First-principles data

Formula	Theory	Shortest Hf-N distance (adsorbate Hf, surface N) [Å]	Shortest adsorbate-surface Hf-Hf bond length [Å]	Shortest F-Hf distance (adsorbate F, surface Hf) [Å]	Shortest N-Hf distance (adsorbate N, surface Hf) [Å]	max. Hf-F bond length (adsorbate) [Å]	Intramolecular F–H bond length of the adsorbed species [Å]
Hf(HF)NF₂ adsorbed on HfN(100) exposing both Hf and N atoms	rev-vdW-DF2	2.12	3.00	2.23	2.01	2.36	0.97